Relaxed structures from a DFT study of C2H6 adsorbed on fluorinated bixbyite Y2O3(111), with 3.1 bridging F per nm²

They can include metastable forms and reference structures, such as a clean host or a free molecule. Learned potentials proposed many of the starting structures, and made any amorphous part.

A slab (C2F12H6O66Y48), relaxed in r2SCAN+rVV10 with the first 43 atoms held:
134
Lattice="14.9658 0 0 -7.4829 12.9608 0 0 0 30" pbc="T T F"
F 4.047 0.017 5.001
F 12.923 3.493 5
F 5.474 9.456 5.006
F 0.049 6.609 5.212
F -1.782 9.61 5.212
F 1.732 9.696 5.212
O 3.622 6.319 5.573
O -3.82 6.661 5.574
O 0.197 12.935 5.573
O 10.936 0.109 5.799
O 9.258 3.16 5.781
O 2.113 3.43 5.799
O 5.593 3.358 5.781
O 7.597 6.435 5.781
O 9.4 9.412 5.8
Y -1.974 5.538 6.064
Y 3.67 8.479 6.064
Y -1.698 11.896 6.064
Y 3.773 2.04 6.223
Y 7.346 2.067 6.154
Y 11.31 2.242 6.223
Y 9.499 5.325 6.154
Y 5.602 5.561 6.154
Y 7.366 8.671 6.223
Y 0 8.637 6.348
Y 1.764 5.469 6.401
Y -3.626 8.694 6.401
Y 1.86 11.75 6.401
Y 0.272 2.369 6.498
Y -5.563 11.536 6.499
Y 5.291 12.004 6.497
O 1.866 0.789 6.745
O 13.347 1.215 6.743
O 7.237 10.947 6.746
O 5.519 0.789 7.097
O 11.52 4.381 7.097
O -0.263 4.499 7.071
O 5.409 7.783 7.095
O 3.713 10.479 7.072
O -3.451 10.934 7.072
O -1.658 7.551 7.281
O 1.77 7.746 7.28
O -0.112 10.617 7.281
O 7.581 2.318 8.298
O 5.702 5.233 8.298
O 9.166 5.407 8.299
O 11.041 1.948 8.459
O 3.652 2.42 8.459
O 7.756 8.585 8.461
O 2.038 5.145 8.614
O -4.04 8.62 8.618
O 2.003 12.145 8.618
O 0.25 2.142 8.719
O -5.75 11.669 8.72
O 5.497 12.101 8.721
Y 2.118 0.932 9.098
Y 13.097 1.363 9.097
Y 7.232 10.659 9.098
Y 5.637 1.333 9.187
Y 10.991 4.21 9.187
Y 5.823 7.411 9.186
Y 0.004 4.321 9.3
Y 7.484 4.319 9.346
Y -3.738 10.794 9.3
Y 3.731 10.8 9.305
Y 9.148 1.227 9.451
Y 3.975 4.418 9.45
Y 1.875 7.27 9.504
Y 9.328 7.307 9.456
Y -2.117 7.697 9.507
Y 0.244 10.941 9.513
O -0.242 6.487 9.878
O 1.98 9.497 9.88
O -1.739 9.927 9.886
O 4.03 0.012 9.996
O 12.94 3.482 9.996
O 5.477 9.464 9.998
O 7.212 0.058 10.171
O 11.305 6.212 10.17
O 3.934 6.676 10.164
O 5.792 3.222 10.372
O 9.277 3.403 10.372
O 7.381 6.333 10.374
O 13.192 0.879 11.33
O 1.649 1.094 11.331
O 7.608 10.982 11.33
O 9.563 0.858 11.535
O 0.275 4.146 11.527
O 3.446 4.244 11.54
O 9.445 7.851 11.548
O -4.03 10.652 11.524
O 3.74 11.117 11.542
O 1.639 7.415 11.825
O -1.864 7.827 11.817
O 0.238 10.652 11.85
Y -0.25 6.264 12.111
Y 2.178 9.582 12.114
Y -1.937 10.04 12.116
Y -1.756 3.165 12.202
Y 5.619 9.855 12.204
Y -3.862 12.898 12.203
Y 14.965 -0.001 12.258
Y 3.656 6.383 12.392
Y -3.763 6.602 12.397
Y 0.118 12.926 12.403
Y 9.365 3.071 12.522
Y 5.461 3.31 12.522
Y 7.626 6.575 12.524
Y 9.178 9.716 12.549
Y 11.303 0.16 12.553
Y 1.965 3.087 12.551
O -2.093 5.209 12.815
O 4.032 8.523 12.805
O -1.924 12.168 12.814
O 7.366 2.195 12.885
O 9.384 5.282 12.887
O 5.705 5.477 12.885
O 3.808 1.962 13.062
O 11.36 2.319 13.057
O 7.284 8.681 13.063
F -0.053 2.032 13.401
F 5.747 11.897 13.401
F -5.695 11.989 13.402
F 1.99 5.171 13.603
F -3.961 8.677 13.582
F 1.998 12.186 13.645
H -0.253 8.454 13.708
H 2.146 8.588 14.627
C -0.025 8.414 14.781
H 1.29 10.156 14.762
H -0.004 7.361 15.079
C 1.296 9.109 15.084
H -0.863 8.88 15.302
H 1.5 9.12 16.155

A slab (C2F12H6O66Y48), relaxed in r2SCAN+rVV10 with the first 43 atoms held:
134
Lattice="14.9658 0 0 -7.4829 12.9608 0 0 0 30" pbc="T T F"
F 4.047 0.017 5.001
F 12.923 3.493 5
F 5.474 9.456 5.006
F 0.049 6.609 5.212
F -1.782 9.61 5.212
F 1.732 9.696 5.212
O 3.622 6.319 5.573
O -3.82 6.661 5.574
O 0.197 12.935 5.573
O 10.936 0.109 5.799
O 9.258 3.16 5.781
O 2.113 3.43 5.799
O 5.593 3.358 5.781
O 7.597 6.435 5.781
O 9.4 9.412 5.8
Y -1.974 5.538 6.064
Y 3.67 8.479 6.064
Y -1.698 11.896 6.064
Y 3.773 2.04 6.223
Y 7.346 2.067 6.154
Y 11.31 2.242 6.223
Y 9.499 5.325 6.154
Y 5.602 5.561 6.154
Y 7.366 8.671 6.223
Y 0 8.637 6.348
Y 1.764 5.469 6.401
Y -3.626 8.694 6.401
Y 1.86 11.75 6.401
Y 0.272 2.369 6.498
Y -5.563 11.536 6.499
Y 5.291 12.004 6.497
O 1.866 0.789 6.745
O 13.347 1.215 6.743
O 7.237 10.947 6.746
O 5.519 0.789 7.097
O 11.52 4.381 7.097
O -0.263 4.499 7.071
O 5.409 7.783 7.095
O 3.713 10.479 7.072
O -3.451 10.934 7.072
O -1.658 7.551 7.281
O 1.77 7.746 7.28
O -0.112 10.617 7.281
O 7.581 2.318 8.298
O 5.702 5.233 8.298
O 9.166 5.407 8.299
O 11.041 1.948 8.459
O 3.652 2.42 8.459
O 7.756 8.585 8.461
O 2.038 5.145 8.614
O -4.04 8.62 8.617
O 2.003 12.146 8.618
O 0.25 2.142 8.719
O -5.749 11.669 8.72
O 5.497 12.101 8.72
Y 2.118 0.932 9.098
Y 13.097 1.363 9.097
Y 7.232 10.659 9.098
Y 5.637 1.333 9.187
Y 10.991 4.21 9.187
Y 5.823 7.411 9.186
Y 0.004 4.321 9.3
Y 7.483 4.319 9.346
Y -3.738 10.794 9.3
Y 3.731 10.8 9.305
Y 9.148 1.227 9.451
Y 3.975 4.419 9.451
Y 1.875 7.27 9.504
Y 9.328 7.307 9.456
Y -2.117 7.697 9.508
Y 0.244 10.941 9.514
O -0.242 6.487 9.878
O 1.98 9.497 9.88
O -1.738 9.926 9.886
O 4.03 0.012 9.996
O 12.94 3.482 9.995
O 5.477 9.464 9.998
O 7.212 0.058 10.171
O 11.304 6.212 10.17
O 3.934 6.676 10.164
O 5.792 3.222 10.372
O 9.277 3.403 10.372
O 7.381 6.333 10.374
O 13.192 0.879 11.33
O 1.649 1.094 11.331
O 7.608 10.982 11.33
O 9.563 0.858 11.535
O 0.275 4.145 11.527
O 3.445 4.244 11.54
O 9.445 7.851 11.547
O -4.03 10.652 11.524
O 3.74 11.117 11.542
O 1.64 7.414 11.824
O -1.864 7.827 11.817
O 0.238 10.653 11.85
Y -0.249 6.264 12.111
Y 2.178 9.582 12.115
Y -1.937 10.04 12.117
Y -1.756 3.165 12.202
Y 5.619 9.854 12.204
Y -3.862 12.898 12.203
Y 7.482 12.959 12.258
Y 3.656 6.383 12.392
Y -3.763 6.602 12.398
Y 0.119 12.925 12.404
Y 9.365 3.071 12.522
Y 5.46 3.309 12.522
Y 7.626 6.575 12.524
Y 9.178 9.716 12.549
Y 11.302 0.16 12.553
Y 1.964 3.087 12.551
O -2.093 5.209 12.815
O 4.032 8.523 12.806
O -1.924 12.168 12.814
O 7.366 2.195 12.885
O 9.384 5.282 12.887
O 5.705 5.477 12.885
O 3.808 1.962 13.062
O 11.36 2.319 13.057
O 7.284 8.681 13.062
F -0.054 2.032 13.401
F 5.748 11.897 13.401
F -5.695 11.989 13.401
F 1.988 5.171 13.602
F -3.962 8.677 13.583
F 1.998 12.186 13.645
H -0.242 8.461 13.701
H 2.152 8.585 14.629
C -0.02 8.418 14.775
H 1.3 10.156 14.765
H -0.005 7.365 15.072
C 1.301 9.107 15.085
H -0.86 8.888 15.292
H 1.501 9.116 16.157

A slab (C2F12H6O66Y48), relaxed in r2SCAN+rVV10 with the first 43 atoms held:
134
Lattice="14.9658 0 0 -7.4829 12.9608 0 0 0 30" pbc="T T F"
F 4.047 0.017 5.001
F 12.923 3.493 5
F 5.474 9.456 5.006
F 0.049 6.609 5.212
F -1.782 9.61 5.212
F 1.732 9.696 5.212
O 3.622 6.319 5.573
O -3.82 6.661 5.574
O 0.197 12.935 5.573
O 10.936 0.109 5.799
O 9.258 3.16 5.781
O 2.113 3.43 5.799
O 5.593 3.358 5.781
O 7.597 6.435 5.781
O 9.4 9.412 5.8
Y -1.974 5.538 6.064
Y 3.67 8.479 6.064
Y -1.698 11.896 6.064
Y 3.773 2.04 6.223
Y 7.346 2.067 6.154
Y 11.31 2.242 6.223
Y 9.499 5.325 6.154
Y 5.602 5.561 6.154
Y 7.366 8.671 6.223
Y 0 8.637 6.348
Y 1.764 5.469 6.401
Y -3.626 8.694 6.401
Y 1.86 11.75 6.401
Y 0.272 2.369 6.498
Y -5.563 11.536 6.499
Y 5.291 12.004 6.497
O 1.866 0.789 6.745
O 13.347 1.215 6.743
O 7.237 10.947 6.746
O 5.519 0.789 7.097
O 11.52 4.381 7.097
O -0.263 4.499 7.071
O 5.409 7.783 7.095
O 3.713 10.479 7.072
O -3.451 10.934 7.072
O -1.658 7.551 7.281
O 1.77 7.746 7.28
O -0.112 10.617 7.281
O 7.58 2.318 8.298
O 5.697 5.231 8.298
O 9.164 5.402 8.298
O 11.041 1.948 8.459
O 3.65 2.421 8.461
O 7.755 8.584 8.459
O 2.035 5.148 8.617
O -4.04 8.619 8.618
O 2.005 12.149 8.615
O 0.25 2.142 8.719
O -5.748 11.666 8.722
O 5.5 12.101 8.719
Y 2.117 0.93 9.098
Y 13.098 1.363 9.097
Y 7.233 10.657 9.098
Y 5.634 1.333 9.188
Y 10.991 4.211 9.187
Y 5.821 7.409 9.186
Y 0.001 4.322 9.299
Y 7.481 4.317 9.346
Y -3.738 10.788 9.306
Y 3.735 10.8 9.3
Y 9.149 1.229 9.451
Y 3.971 4.421 9.456
Y 1.873 7.275 9.507
Y 9.327 7.305 9.45
Y -2.117 7.698 9.514
Y 0.246 10.946 9.505
O -0.247 6.488 9.886
O 1.983 9.504 9.878
O -1.734 9.923 9.88
O 4.029 0.006 9.998
O 12.938 3.479 9.995
O 5.477 9.461 9.996
O 7.214 0.064 10.166
O 11.306 6.212 10.17
O 3.931 6.68 10.169
O 5.788 3.222 10.375
O 9.277 3.401 10.372
O 7.377 6.329 10.372
O 13.191 0.877 11.33
O 1.648 1.093 11.33
O 7.605 10.981 11.33
O 9.565 0.858 11.54
O 0.27 4.141 11.523
O 3.441 4.25 11.548
O 9.437 7.849 11.534
O -4.017 10.637 11.543
O 3.753 11.122 11.527
O 1.634 7.428 11.815
O -1.866 7.836 11.849
O 0.24 10.668 11.826
Y -0.246 6.26 12.117
Y 2.181 9.608 12.11
Y -1.906 10.052 12.115
Y -1.759 3.163 12.202
Y 5.617 9.853 12.202
Y -3.863 12.895 12.205
Y 7.482 12.956 12.258
Y 3.644 6.397 12.397
Y -3.774 6.596 12.403
Y 0.124 12.931 12.393
Y 1.959 3.086 12.549
Y 9.366 3.07 12.522
Y 5.456 3.313 12.524
Y 7.621 6.571 12.521
Y 11.308 0.154 12.551
Y 9.173 9.704 12.553
O -2.096 5.206 12.813
O 4.015 8.539 12.816
O -1.917 12.186 12.807
O 7.367 2.198 12.886
O 9.379 5.277 12.884
O 5.696 5.482 12.887
O 3.803 1.963 13.062
O 11.36 2.312 13.062
O 7.274 8.674 13.057
F -0.055 2.03 13.401
F 5.747 11.894 13.402
F -5.697 11.986 13.401
F 1.946 5.188 13.583
F -4.077 8.591 13.647
F 2.008 12.094 13.603
H 0.26 8.498 13.686
H -1.01 10.501 14.648
H -1.987 9.002 14.745
C 0.169 8.669 14.766
H 1.085 9.164 15.102
C -1.069 9.496 15.083
H 0.14 7.687 15.245
H -1.181 9.644 16.157

A slab (C2F12H6O66Y48), relaxed in r2SCAN+rVV10 with the first 43 atoms held:
134
Lattice="14.9658 0 0 -7.4829 12.9608 0 0 0 30" pbc="T T F"
F 4.047 0.017 5.001
F 12.923 3.493 5
F 5.474 9.456 5.006
F 0.049 6.609 5.212
F -1.782 9.61 5.212
F 1.732 9.696 5.212
O 3.622 6.319 5.573
O -3.82 6.661 5.574
O 0.197 12.935 5.573
O 10.936 0.109 5.799
O 9.258 3.16 5.781
O 2.113 3.43 5.799
O 5.593 3.358 5.781
O 7.597 6.435 5.781
O 9.4 9.412 5.8
Y -1.974 5.538 6.064
Y 3.67 8.479 6.064
Y -1.698 11.896 6.064
Y 3.773 2.04 6.223
Y 7.346 2.067 6.154
Y 11.31 2.242 6.223
Y 9.499 5.325 6.154
Y 5.602 5.561 6.154
Y 7.366 8.671 6.223
Y 0 8.637 6.348
Y 1.764 5.469 6.401
Y -3.626 8.694 6.401
Y 1.86 11.75 6.401
Y 0.272 2.369 6.498
Y -5.563 11.536 6.499
Y 5.291 12.004 6.497
O 1.866 0.789 6.745
O 13.347 1.215 6.743
O 7.237 10.947 6.746
O 5.519 0.789 7.097
O 11.52 4.381 7.097
O -0.263 4.499 7.071
O 5.409 7.783 7.095
O 3.713 10.479 7.072
O -3.451 10.934 7.072
O -1.658 7.551 7.281
O 1.77 7.746 7.28
O -0.112 10.617 7.281
O 7.584 2.315 8.299
O 5.702 5.232 8.297
O 9.165 5.402 8.298
O 11.042 1.946 8.461
O 3.652 2.421 8.46
O 7.755 8.584 8.458
O 2.036 5.149 8.617
O -4.044 8.619 8.615
O 2.004 12.146 8.618
O 0.251 2.144 8.721
O -5.75 11.669 8.72
O 5.499 12.101 8.719
Y 2.118 0.932 9.098
Y 13.099 1.363 9.097
Y 7.233 10.657 9.098
Y 5.636 1.333 9.187
Y 10.991 4.208 9.187
Y 5.821 7.409 9.186
Y 0.006 4.324 9.305
Y 7.483 4.316 9.346
Y -3.74 10.792 9.301
Y 3.736 10.797 9.3
Y 9.148 1.225 9.456
Y 3.973 4.421 9.451
Y 1.872 7.274 9.513
Y 9.324 7.305 9.451
Y -2.122 7.697 9.505
Y 0.243 10.941 9.508
O -0.247 6.493 9.88
O 1.985 9.499 9.886
O -1.741 9.922 9.879
O 4.031 0.009 9.996
O 12.943 3.481 9.997
O 5.481 9.461 9.996
O 7.212 0.061 10.17
O 11.299 6.212 10.165
O 3.929 6.682 10.169
O 5.793 3.221 10.372
O 9.278 3.398 10.374
O 7.378 6.33 10.371
O 13.192 0.876 11.33
O 1.651 1.092 11.33
O 7.608 10.981 11.331
O 9.561 0.851 11.548
O 0.277 4.159 11.542
O 3.446 4.245 11.535
O 9.437 7.851 11.54
O -4.028 10.645 11.528
O 3.759 11.12 11.524
O 1.626 7.424 11.849
O -1.879 7.83 11.825
O 0.23 10.657 11.816
Y -0.271 6.279 12.114
Y 2.183 9.614 12.116
Y -1.93 10.04 12.111
Y -1.756 3.163 12.204
Y 5.62 9.852 12.202
Y -3.861 12.894 12.203
Y -7.481 12.958 12.258
Y 3.654 6.391 12.403
Y -3.781 6.599 12.392
Y 0.118 12.914 12.398
Y 11.31 0.149 12.549
Y 9.366 3.065 12.524
Y 5.462 3.311 12.522
Y 7.621 6.573 12.522
Y 1.972 3.088 12.553
Y 9.176 9.712 12.551
O -2.116 5.203 12.805
O 4.019 8.538 12.813
O -1.923 12.164 12.816
O 7.367 2.188 12.887
O 9.375 5.277 12.886
O 5.703 5.48 12.884
O 3.813 1.959 13.057
O 11.361 2.308 13.062
O 7.28 8.678 13.062
F -0.052 2.03 13.4
F 5.749 11.894 13.401
F -5.694 11.987 13.402
F 2.073 5.133 13.645
F -3.997 8.648 13.603
F 2.014 12.05 13.583
H -0.026 8.94 13.697
H -1.119 6.813 14.632
H 0.667 6.754 14.76
C -0.165 8.771 14.772
C -0.237 7.282 15.083
H -1.077 9.291 15.077
H 0.67 9.257 15.281
H -0.325 7.107 16.155
